PBEsol gives Si at the Σ5 (310)[001] symmetric tilt grain boundary in fcc Ir (one solute atom per 0.94 nm²) (remark: the same calculation in r2SCAN missed its lab check) a minimum segregation energy over all sites, relative to a substitutional site in bulk Ir (negative if bound) of -0.86 eV.